Computed values

r2SCAN meta-GGA gives a single interstitial Au atom in a-Ti$_{35}$Al$_{15}$N$_{50}$ (initially placed in the largest voids and relaxed, averaged over sites) (remark: a learned potential made the glass) a net atomic charge of Au at its resting site from Bader analysis of -1.52 e, a V$_{Bader}$(Au) at the energy minimum of 28.5 Å^3, a local moment on the Au atom at its resting site of 0 μ_B and a distance from Au to its nearest neighbor at rest of 2.39 Å.
r2SCAN meta-GGA predicts that vacancy-assisted Au migration in dimolybdenum carbide (Mo$_2$C) in Pbcn (on the Mo site, paired with a V_Mo, axes a < c < b) has a Bader charge on Au in the most stable configuration of -0.21 e, a magnetic moment of the gold atom in the minimum-energy configuration of 0 μ_B, a relaxation volume Ω$_{rel}$ of the lowest-energy state of -2.3 Å^3, a minimum Au-C distance in the ground state of 2.23 Å and a minimum Au-Mo distance in the ground state of 2.75 Å.
r2SCAN meta-GGA gives Au migration by the interstitial mechanism in Mo3Si in Pm-3n a net Bader charge of the Au atom in the transition state of -1.43 e, a magnetic moment of Au at the transition state of 0 μ_B, a relaxation volume at the saddle point of 29.0 Å^3, a closest Au-Si contact in the saddle-point configuration of 2.13 Å and a closest Au-Mo contact in the saddle-point configuration of 2.41 Å.
r2SCAN meta-GGA gives a single interstitial Au atom in a-WSi$_2$ (initially placed in the largest voids and relaxed, averaged over sites) (remark: a learned potential made the glass) a net atomic charge of Au at its resting site from Bader analysis of -0.91 e, a V$_{Bader}$(Au) at the energy minimum of 19.9 Å^3, a local moment on the Au atom at its resting site of 0 μ_B and a distance from Au to its nearest neighbor at rest of 2.44 Å.
r2SCAN meta-GGA gives vacancy-assisted Au migration in OsAl in Pm-3m (Os-site substitutional–vacancy pair, vacancy also on the Os site) a Bader charge on Au in the most stable configuration of -1.70 e, a magnetic moment of the gold atom in the minimum-energy configuration of 0 μ_B, a relaxation volume Ω$_{rel}$ of the lowest-energy state of 1.9 Å^3, a minimum Au-Al distance in the ground state of 2.68 Å and a minimum Au-Os distance in the ground state of 2.96 Å.